Simulation summary

| Formula | Case | Method | Remark | Result |
|---|---|---|---|---|
| surface reaction SiBr(CH3)3_ads → Si(CH3)3_ads + Br_ads on single-crystal Mo(110) | - | optB88-vdW//rev-vdW-DF2 | the same calculation in rev-vdW-DF2 missed its lab check | activation barrier from the adsorbed reactant 0.29 eV; energy of the transition state relative to the gas-phase reactant -0.59 eV |
| scission of surface-bound CCHCO into surface-bound CHC and CO on Ru(10-15) | - | RPBE//rev-vdW-DF2 | - | activation barrier from the adsorbed reactant 0.00 eV |
| surface reaction CH2CH2OH_ads → CHCH2OH_ads + H_ads on single-crystal Ir(111) | - | optB88-vdW//rev-vdW-DF2 | the same calculation in rev-vdW-DF2 missed its lab check | activation barrier from the adsorbed reactant 0.56 eV |
| surface reaction H2O_ads → OH_ads + H_ads on Rh(111) with 9.9 × 10¹⁴ cm⁻² of preadsorbed CO | 1.01 nm² cell | rev-vdW-DF2 | this method missed its lab check on clean surfaces' barriers | activation barrier from the adsorbed reactant 1.49 eV; reverse activation barrier from the separately adsorbed products 0.70 eV; energy of the transition state relative to the gas-phase reactant 0.71 eV; energy of the transition state less that on the clean surface, both relative to the gas 0.30 eV |